Simulation summary

Crystal & Symmetry & Case & Theory & Remark & Result & lab value \\
\hline
monoclinic CsRbPdBr$_3$Cl$_3$ & C2 & - & r2SCAN & doubtful & CBM effective mass 0.66 mₑ & - \\
monoclinic Co$_9$Ag$_2$Cu & Pm & - & r2SCAN & doubtful: it includes the strain energy of another functional's geometry & formation energy per atom 0.21 eV per atom & - \\
tetragonal ThSbTe(100) surface & P4/nmm & 4.4 Å thick film & r2SCAN & - & specific surface energy 0.63 J/m² & - \\
BaS & P63/mmc & (11-20) surface, 6.6 Å film & PBE & - & ionization potential 3.83 eV & BaS (cubic, Fm-3m): ionisation energy = 4.9 eV (298 K, photoelectric threshold) \\
rhombohedral ordered In$_{0.5}$Ga$_{0.5}$P$_{0.75}$As$_{0.25}$ & R3m & - & r2SCAN & - & unit-cell parameter a 4.047 Å; c-axis lattice parameter 39.91 Å & - \\
FeCo2Ni4 & R-3m & - & PBEsol & - & atomic volume 10.5 Å3/atom & - \\
1T-HfSe$_2$ & P$\bar{3}$m1 & freestanding sheet, 4L & HSE06 & - & computed E$_{gap}$ 1.02 eV & bulk HfSe2 (P-3m1): band gap = 1.1 eV \\
tetragonal FeSe & P4/nmm & - & LDA & doubtful & electronic DOS in a window of about ±0.2 eV centered on the Fermi energy 0.754 states/eV per atom; average Fermi velocity 2.551 10⁵ m/s & - \\
t-HfO$_2$ & - & - & HSE06@PBE & - & computed E$_{gap}$ 6.36 eV & HfO2 (amorphous): band gap = 5.7 eV (electron energy loss spectroscopy) \\
rhombohedral ordered Cd$_{0.5}$Zn$_{0.5}$Te$_{0.25}$Se$_{0.75}$ & R3m & - & PET-OMAD-S (machine-learned potential) & - & formation energy per atom -0.54 eV per atom & - \\
MoO2-type TcO$_2$(010) surface & - & 4.8 Å thick film & revPBE & - & electron work function 5.21 eV & - \\
orthorhombic Ta$_3$W$_2$C$_5$ & Immm & - & PBE & - & electronic DOS in a window of about ±0.4 eV centered on the Fermi energy 0.398 states/eV per atom; Hill shear modulus 200.9 GPa; E$_{Hill}$ 503.6 GPa; highest Gamma-point phonon wavenumber of the calculated cell 674.5 cm-1 & - \\